Calculated properties

According to DD-RSH-CAM, a Sb substitutional on S (Sb_{S}) in SO3 (sulfur(VI) oxide) [P2_1/c, no. 14] (12.5% Sb) has a computed highest occupied to lowest unoccupied eigenvalue gap of 6.606 eV, a net spin magnetisation per cell of 1 μ_B and a largest on-site spin moment of 0.832 μ_B. At the PBE0-1/3 level, a neutral O vacancy (V_{O}) in haydeeite (MgH6Cu3O6Cl2) (36-atom cell) shows a computed highest occupied to lowest unoccupied eigenvalue gap of 3.167 eV, a net spin magnetisation per cell of 4 μ_B and a largest on-site spin moment of 0.787 μ_B. According to hybrid DFT (HSE06), As substituting for Te (site 2 of 3) in MoTe2 [P-6m2] (4.17% As) has a computed highest occupied to lowest unoccupied eigenvalue gap of 0.000 eV. According to HISS, a freestanding sheet of ZrTi3Te8 has a computed highest occupied to lowest unoccupied eigenvalue gap of 0.041 eV. At the DFT (r2SCAN) level, a neutral Ti-on-Ge antisite in TiIrCoGe [I-4m2] (32-atom cell) (remark: doubtful: the moment doesn't fit the electron count, so bands are partly filled on this k-mesh) shows a computed highest occupied to lowest unoccupied eigenvalue gap of 0.000 eV. At the HISS level, the neutral N self-interstitial (N_{i}) in GaAlBN3 [Cmc2_1, no. 36] (24-atom cell) shows a computed highest occupied to lowest unoccupied eigenvalue gap of 2.727 eV, a net spin magnetisation per cell of 1 μ_B and a largest on-site spin moment of 0.256 μ_B. According to hybrid DFT (HSE06), a Cu substitutional on Ca (Cu_{Ca}) in Sr4CaO5 [I4/m, no. 87] (1 in 4) has a computed highest occupied to lowest unoccupied eigenvalue gap of 3.238 eV, a net spin magnetisation per cell of 1 μ_B and a largest on-site spin moment of 0.703 μ_B. According to DFT (PBEsol), an Au substitutional on Zn (Au_{Zn}) (site 2 of 2) in alpha-trizinc divanadate (1 in 6) has a computed highest occupied to lowest unoccupied eigenvalue gap of 0.084 eV. According to HSE06+D3(BJ), Hf3ZrSe5Te3 [P1] has a computed highest occupied to lowest unoccupied eigenvalue gap of 0.000 eV. At the SCAN+rVV10 level, Ag substituting for In in wurtzite InAs [P63mc] (1 in 18) shows a computed highest occupied to lowest unoccupied eigenvalue gap of 0.000 eV. At the hybrid DFT (HSE06) level, In7NP6 [Cm] shows a computed highest occupied to lowest unoccupied eigenvalue gap of 0.176 eV. At the GW (G₀W₀@r2SCAN) level, a neutral S vacancy (V_{S}) (site 5 of 5) in Sn2Pt2S5Se3 [Pm, no. 6] (24-atom cell) shows a computed highest occupied to lowest unoccupied eigenvalue gap of 0.766 eV. According to DFT (r2SCAN), a neutral As vacancy (V_{As}) (site 2 of 4) in In5Ga2As7 [I-4m2, no. 119] (28-atom cell) has a computed highest occupied to lowest unoccupied eigenvalue gap of 0.000 eV. At the DFT (LDA) level, Ga5Al3N4P4 [Pm, no. 6] shows a computed highest occupied to lowest unoccupied eigenvalue gap of 0.000 eV. According to hybrid DFT (HSE06), KH3Cu2S2O10 [C2/m] has a computed highest occupied to lowest unoccupied eigenvalue gap of 3.811 eV and a largest on-site spin moment of 0.797 μ_B. At the hybrid DFT (HSE06) level, a neutral Gd vacancy (site 2 of 2) in Gd2V2O7 [P-1] (44-atom cell) (remark: not the ground state) shows a computed highest occupied to lowest unoccupied eigenvalue gap of 1.472 eV, a net spin magnetisation per cell of 54 μ_B and a largest on-site spin moment of 6.926 μ_B. At the HISS level, a neutral Ga antisite on the P site (Ga_{P}) (next to 4 In) in In3Ga2P2Sb3 [Cm, no. 8] (30-atom cell) (remark: doubtful: the moment doesn't fit the electron count, so bands are partly filled on this k-mesh) shows a computed highest occupied to lowest unoccupied eigenvalue gap of 0.000 eV, a net spin magnetisation per cell of 1 μ_B and a largest on-site spin moment of 0.154 μ_B. At the hybrid DFT (HSE06) level, a Fe substitutional on Cu (Fe_{Cu}) in delafossite copper aluminum dioxide [R-3m, no. 166] (14.3% Fe) shows a computed highest occupied to lowest unoccupied eigenvalue gap of 2.057 eV, a net spin magnetisation per cell of 3 μ_B and a largest on-site spin moment of 3.085 μ_B. According to DFT (PBEsol), B substituting for Si (site 1 of 7) in SnSi13 [Imm2] (1 in 26) has a computed highest occupied to lowest unoccupied eigenvalue gap of 0.000 eV. At the evGW0@r2SCAN level, a Rh substitutional on Ge (Rh_{Ge}) in lithium niobate-type zinc metagermanate (1 in 8) shows a computed highest occupied to lowest unoccupied eigenvalue gap of 1.597 eV. According to rev-vdW-DF2, Cl substituting for S (site 4 of 4) in W2SnS4Se2 [P1] (1 in 16) has a computed highest occupied to lowest unoccupied eigenvalue gap of 0.000 eV. At the hybrid DFT (HSE06) level, an As substitutional on O (As_{O}) (site 4 of 4) in BaH2I2O7 [C2/c, no. 15] (1 in 14) shows a computed highest occupied to lowest unoccupied eigenvalue gap of 1.715 eV, a net spin magnetisation per cell of 1 μ_B and a largest on-site spin moment of 0.270 μ_B. At the DFT (PBEsol) level, a Sn substitutional on Bi (Sn_{Bi}) in LaBi2O4I [P4/mmm, no. 123] (1 in 8) shows a computed highest occupied to lowest unoccupied eigenvalue gap of 0.000 eV. At the HISS level, a neutral O vacancy (Vac_{O}) (site 3 of 3) in SrVP2O8 [C2/m, no. 12] (48-atom cell) shows a computed highest occupied to lowest unoccupied eigenvalue gap of 3.121 eV, a net spin magnetisation per cell of 4 μ_B and a largest on-site spin moment of 0.857 μ_B. According to hybrid DFT (HSE06), a neutral Ge vacancy (V_{Ge}) (site 8 of 15) in Ge15Si [P1, no. 1] (32-atom cell) has a computed highest occupied to lowest unoccupied eigenvalue gap of 0.000 eV. At the optB86b-vdW level, an As substitutional on S (As_{S}) (site 2 of 4) in Cd8S4SeTe3 [Pm, no. 6] (1 in 8) shows a computed highest occupied to lowest unoccupied eigenvalue gap of 0.000 eV. At the DFT (PBEsol) level, neutral interstitial F (F_{i}) in In4As3Sb [Pmm2, no. 25] (32-atom cell) shows a computed highest occupied to lowest unoccupied eigenvalue gap of 0.000 eV. According to HISS, a neutral N vacancy in Cs2LiCoC6N6 [Fm-3m] (32-atom cell) has a computed highest occupied to lowest unoccupied eigenvalue gap of 3.093 eV, a net spin magnetisation per cell of 1 μ_B and a largest on-site spin moment of 0.561 μ_B. According to r2SCAN+rVV10, a N substitutional on O (N_{O}) (next to 1 Mo) in natrochalcite-type NaH3Co2Mo2O10 (1 in 20) has a computed highest occupied to lowest unoccupied eigenvalue gap of 0.418 eV. At the B3LYP level, a neutral In-on-As antisite in In4GaNAs4 [I-4] (30-atom cell) shows a computed highest occupied to lowest unoccupied eigenvalue gap of 0.083 eV. According to DFT (LDA), Ge substituting for Pb in pyrite-type PbO2 [Pa-3] (12.5% Ge) has a computed highest occupied to lowest unoccupied eigenvalue gap of 0.052 eV. At the hybrid DFT (HSE06) level, a Zn substitutional on Cu (Zn_{Cu}) in stannite copper cadmium tin sulphide (1 in 8) shows a computed highest occupied to lowest unoccupied eigenvalue gap of 0.000 eV.